Simulation summary

HSE06, on the structure from r²SCAN predicts that RbBr3 [R-3m] has an ion-clamped dielectric constant from the HSE06 hybrid functional of 3.55.
HSE06, on the structure from r²SCAN predicts that LuAP [#161] has an ion-clamped dielectric constant from the HSE06 hybrid functional of 3.70.
HSE06, on the structure from r²SCAN+rVV10 gives NaInTe2 [#140] an ion-clamped dielectric constant from the HSE06 hybrid functional of 8.00.
HSE06, on the structure from r²SCAN gives cesium aluminate [#227] an ion-clamped dielectric constant from the HSE06 hybrid functional of 3.00.
HSE06, on the structure from r²SCAN+rVV10 predicts that NaBP2O7 [#13] has an ion-clamped dielectric constant from the HSE06 hybrid functional of 2.10.
HSE06, on the structure from r²SCAN predicts that HgCd(SCN)4 [I-4] has an ion-clamped dielectric constant from the HSE06 hybrid functional of 3.31.
HSE06, on the structure from r²SCAN gives magnesium niobate [#147] an ion-clamped dielectric constant from the HSE06 hybrid functional of 4.20.
HSE06, on the structure from r²SCAN predicts that elpasolite Cs2NaLuF6 has an ion-clamped dielectric constant from the HSE06 hybrid functional of 2.19.
HSE06, on the structure from r²SCAN gives CaB2C2 [#140] an ion-clamped dielectric constant from the HSE06 hybrid functional of 10.68.
HSE06, on the structure from r²SCAN gives Ca2Ti3O8 [#12] an ion-clamped dielectric constant from the HSE06 hybrid functional of 4.07.
HSE06, on the structure from r²SCAN predicts that CdSnTeO6 [#149] has an ion-clamped dielectric constant from the HSE06 hybrid functional of 3.65.
HSE06, on the structure from r²SCAN gives NaGaO2 [Pna21] an ion-clamped dielectric constant from the HSE06 hybrid functional of 2.76.